Sc3RuC4 on N-terminated diamond(001) was studied in r²SCAN, where its interfacial energy per unit area (γ_int) equals 1.60 J m⁻².
LaSn3 on a H-terminated diamond (111) substrate was studied in r²SCAN, where its interfacial energy per unit area (γ_int) equals -0.45 J m⁻².